First-principles data

Ca$_{2}$SrTeO$_{6}$ (R$\bar{3}$, rhombohedral), neutral vacancy on the strontium sublattice ($\mathrm{V_{Sr}}$), 40-atom cell
functional: DD-RSH-CAM
calculated largest eigenvalue gap in the neighborhood of the Fermi level: 4.250 eV
calculated ε(lowest unoccupied) − ε(highest occupied): 1.941 eV
total magnetic moment per cell: 2 μB
maximum site-projected spin moment: 0.370 μB

A15 Mo3Si (Pm-3n), Re substituting for Si, 1 in 8
functional: rev-vdW-DF2
electronic DOS in a window of about ±0.4 eV centered on the Fermi energy: 0.596 states/eV per atom

In$_{2}$Au$_{2}$Ca, thin (100)-oriented layer, about 9 Å thick (on the ordered crystal's own axes), with Si for the outermost In
functional: DFT (r2SCAN)
electron work function: 3.71 eV

In$_{2}$GeS (I$\bar{4}$2d, tetragonal), (110) surface plane, 6.3 Å film
functional: DFT-PBEsol
calculated minimum direct energy gap: 0.420 eV

Ir4Pt5 (I4/mmm), neutral Pt vacancy (next to 4 Ir and 8 Pt), 27-atom cell, Ir-rich
functional: r²SCAN+D3(BJ)
formation enthalpy: 1.18 eV

Hg2ZnSTe2 (P3m1), (11-20) surface, 4.4 Å film
functional: TASK
valence band maximum below the vacuum level: 5.52 eV

CuScOS (P4/nmm, tetragonal), (101) surface plane, 9.9 Å film
functional: HISS
calculated minimum direct energy gap: 3.218 eV

Al$_{2}$Pt$_{2}$Co$_{10}$WNb (Imm2, orthorhombic)
functional: PET-OMat-S (machine-learned potential)
compression modulus: 193 GPa

In$_{3}$Ti (I4/mmm, tetragonal), (100) surface plane, 4.2 Å film
functional: PET-OMAD-S (machine-learned potential)
surface energy γ: 1.08 J m-2

SrPtZn (Pnma)
functional: DFT-PBEsol
electronic DOS in a window of about ±0.4 eV centered on the Fermi energy: 0.328 states/eV per atom

Al3P2As (P-4m2), neutral Al vacancy (site 1 of 4), 48-atom cell, from the pure elements
functional: DFT (LDA)
remark: doubtful: it includes the strain energy of another functional's geometry
formation enthalpy: 5.07 eV

Zn$_{2}$Ta (P6$_{3}$/mmc, hexagonal)
functional: DFT-PBEsol
electronic DOS in a window of about ±0.4 eV centered on the Fermi energy: 0.611 states/eV per atom

Ti$_{2}$ScCaBa$_{2}$O$_{9}$ (P$\bar{3}$m1, trigonal)
functional: DFT-PBEsol
Debye temperature from elastic wave velocities: 584.5 K

Ti$_{2}$CaO$_{4}$ (Cmcm, orthorhombic)
functional: PBEsol+DMFT
maximum dynamically screened moment of a d shell in the paramagnetic state: 0.227 μB
largest instantaneous d-shell moment m$_{inst}$: 1.335 μB

Sc3PdGe3 (C2/m)
functional: r²SCAN+rVV10
electronic DOS in a window of about ±0.4 eV centered on the Fermi energy: 0.435 states/eV per atom

ordered Ta$_{0.5}$Nb$_{2.5}$Te$_{4}$ (Pm, monoclinic)
functional: OFR2
remark: doubtful: it includes the strain energy of another functional's geometry
Nb$_{3}$Te$_{4}$–Ta$_{3}$Te$_{4}$ mixing energy (P63/m endmembers as reference): -0.942 meV atom⁻¹

Al$_{2}$Ru$_{3}$Ti (P$\bar{3}$m1, trigonal), (11$\bar{2}$0) surface plane, 8.5 Å film
functional: DFT (r2SCAN)
surface energy γ: 2.52 J m-2

Li3Tl12S2F13 (P1), far pair
functional: DFT-PBEsol
shortest S···S pair distance d$_{min}$: 4.759 Å

ZnNiTi$_{4}$ (P4/mmm, tetragonal), (110) surface plane, 6.3 Å film
functional: DFT (r2SCAN)
surface energy γ: 1.93 J m-2

Ir$_{5}$Fe (Cm, monoclinic), (010) surface plane, 5.4 Å film
functional: hybrid DFT (HSE06)
calculated VBM–CBM gap: 0.00 eV

Cs$_{2}$PSe$_{5}$ (P$\bar{1}$, triclinic)
functional: DD-PBE0
calculated largest eigenvalue gap in the neighborhood of the Fermi level: 2.820 eV
calculated ε(lowest unoccupied) − ε(highest occupied): 2.820 eV

hexagonal germanium dioxide, (10$\bar{1}$1) surface plane, 10.3 Å film
functional: DFT-PBEsol
EA: 6.78 eV

Ni$_{5}$CoFe$_{5}$Mn (P4mm, tetragonal), copper dopant on a nickel site ($\mathrm{Cu_{Ni}}$) (site 2 of 5), 20% Cu
functional: DFT (LDA)
electronic DOS in a window of about ±0.4 eV centered on the Fermi energy: 1.133 states/eV per atom
spin polarization near E$_{F}$: -8.85 %
total magnetic moment per cell: 14.49 μB
maximum site-projected spin moment: 2.364 μB

CsP$_{2}$H$_{3}$O$_{6}$ (P$\bar{1}$, triclinic), neutral vacancy on the oxygen sublattice ($\mathrm{V_{O}}$) (site 3 of 6), 24-atom cell, from the pure elements
functional: DFT (r2SCAN)
formation enthalpy: 4.31 eV